Q: What does PBEsol give for C_P (9-fold site) in hexagonal MgCo6P4 (space group P-6m2) (site fraction 1/12)?
A: The substitution energy is 3.02 eV.

Q: What does r2SCAN give for Sn substituting for Ti (site 1 of 2) in Ti4ZnInO2 (space group P-6m2) (1 in 16)?
A: The substitution energy is 2.22 eV.

Task: estimate the HSE06 result for Sn substituting for Al in AuAl (space group P-6m2) (1 in 12) (remark: doubtful).
Answer: substitution energy 0.86 eV

Task: estimate the PBEsol result for Rb substituting for K in K2AuBr4 (space group P4/mmm) (1 in 8).
Answer: substitution energy -0.04 eV